transition-state theory on HSE06-D3(BJ)//r2SCAN+rVV10 predicts that the reaction C4H11O2Si* + H2O → C4H12O3Si + H* at a full inhibitor layer of butyltrihydroxysilane (bound by Si(nBu)(OH)3 + H* → SiC4H11O2* + H2O; 2.8 per nm²) on amorphous SiO2 surface bearing 4.1 OH groups per nm² (surface cell area 1.45 nm², p = 10 Pa) (remark: r2SCAN+rVV10 missed its lab check on layers' densities and losses; one patch of a glass that a learned potential made; the slab has a lower form) has a log₁₀ of the net reaction rate per surface site (s⁻¹) at 150 °C, side reactions ignored of -12.0, a log₁₀ of the net reaction rate per surface site (s⁻¹) at 250 °C, side reactions ignored of -9.7, a log₁₀ of the net reaction rate per surface site (s⁻¹) at 350 °C, side reactions ignored of -8.2 and a log₁₀ of the net reaction rate per surface site (s⁻¹) at 450 °C, side reactions ignored of -7.1.

transition-state theory on r2SCAN+rVV10 predicts that the reaction Si-H* + HfCp(NMe2)3 → Si-NMe2* + HfH(C5H5)(NMe2)2 (HfCp(NMe2)3 = (cyclopentadienyl)tris(dimethylamido)hafnium) on H-terminated Si0.5Ge0.5(100)-(2×1) (one H per dimer atom) (surface cell area 1.22 nm², p = 10 Pa) (remark: this method missed its lab check on sticking probabilities; one random arrangement of the alloy; with estimated vibrations) has a log₁₀ of the net reaction rate per surface site (s⁻¹) at 150 °C, side reactions ignored of -6.9, a log₁₀ of the net reaction rate per surface site (s⁻¹) at 250 °C, side reactions ignored of -6.1, a log₁₀ of the net reaction rate per surface site (s⁻¹) at 350 °C, side reactions ignored of -5.5 and a log₁₀ of the net reaction rate per surface site (s⁻¹) at 450 °C, side reactions ignored of -5.0.

transition-state theory on r2SCAN+rVV10 gives the reaction MoCl5 → MoCl4* + Cl* at a full inhibitor layer of pyridine (bound by pyridine → C5H4N* + ½ H2; 5.2 per nm²), less one molecule per cell, on bare c-TaN(100) (distorted) (surface cell area 1.54 nm², p = 10 Pa) (remark: not checked against measurements; each molecule is taken to wait as the bound ion; from a constrained structure, not a true saddle; the ideal slab's distortion is peculiar to this cell; the top may be a constrained point on the way into the layer; with estimated vibrations) a base-10 logarithm of the reverse rate coefficient in s⁻¹ at 400 °C of 8.9.

transition-state theory on rev-vdW-DF2//r2SCAN+rVV10 predicts that the reaction Mo(CO)6 → Mo(CO)5* + CO* at a full inhibitor layer of trimethoxy(propyl)silane (bound by Si(nPr)(OMe)3 → SiC5H13O2* + CH3O*; 1.7 per nm²) on clean TiN(100) surface (surface cell area 1.78 nm², p = 10 Pa) (remark: not checked against measurements; an unconfirmed saddle; with estimated vibrations) has a log10 of the rate constant from the adsorbed state in s⁻¹ at 250 °C of 4.3.